At the LDA level, a (110) slab of tetragonal ordered Sc<sub>0.5</sub>In<sub>0.5</sub>N in P4/mmm (t<sub>film</sub> = 11.4 Å) shows an ionization energy of 4.05 eV. At the PBE level, the (11-20) surface of CdInAlO4 in R3m (5.0 Å film) shows an ionization energy of 5.59 eV. According to PBEsol, a (010) slab of monoclinic discandium trisulfide in C2/m (t<sub>film</sub> = 10.9 Å) has an ionization energy of 5.53 eV. At the HSE06@PBE level, a (100) slab of tetragonal K<sub>2</sub>HgO<sub>2</sub> in I4/mmm (t<sub>film</sub> = 5.8 Å) shows an ionization energy of 4.32 eV. At the PBE0@PBE level, a (010) slab of orthorhombic CaZnF<sub>4</sub> in Cmmm (t<sub>film</sub> = 7.1 Å) shows an ionization energy of 10.51 eV. At the PBE level, a (11-20) slab of rhombohedral RbLuSe<sub>2</sub> in R-3m (t<sub>film</sub> = 6.2 Å) shows an ionization energy of 4.03 eV. At the revPBE+D3 level, a 2D slab of rhombohedral indium sulphide in R-3m (3-layer slab) shows an ionization energy of 6.53 eV. According to PBE, a sheet of Pb3SnO4 in Pmm2 (2 layers) (remark: doubtful) has an ionization energy of 4.71 eV. According to PBE, a (11-20) slab of rhombohedral CdGePAs in R3m (t<sub>film</sub> = 8.1 Å) has an ionization energy of 4.80 eV. According to PBEsol, a (11-20) slab of rhombohedral InBP<sub>2</sub> in R3m (t<sub>film</sub> = 3.6 Å) has an ionization energy of 5.42 eV. At the PBEsol level, a (100) slab of tetragonal lanthanum copper oxyselenide in P4/nmm (t<sub>film</sub> = 6.0 Å) shows an ionization energy of 3.35 eV. According to r2SCAN, a (100) slab of t-zirconium oxide (t<sub>film</sub> = 3.6 Å) has an ionization energy of 6.43 eV.